First-principles data

Q: What does r²SCAN, static, by perturbation theory give for LiAlO2 [Pna21]?
A: The powder's static d is 0.52 pm/V and the static d for like polarisations in the best direction is 1.22 pm/V.

Q: What does r²SCAN, static, by perturbation theory give for orthorhombic BeSiN₂?
A: The powder's static d is 1.11 pm/V and the static d for like polarisations in the best direction is 1.36 pm/V.

Q: What does r²SCAN, static, by perturbation theory give for rhombohedral SnLiF₃ [R3m, rhombohedral]?
A: The powder's static d is 1.64 pm/V and the static d for like polarisations in the best direction is 2.40 pm/V.

Q: What does r²SCAN, static, by perturbation theory give for monoclinic TiZnRb₂O₄ [Cc, monoclinic]?
A: The powder's static d is 3.84 pm/V and the largest static d for like polarisations is 5.76 pm/V.

Q: What does r²SCAN, static, by perturbation theory give for monoclinic Pb₂Sr₂BrCl₇ [Pm, monoclinic]?
A: The powder's static d is 2.92 pm/V and the largest static d for like polarisations is 4.29 pm/V.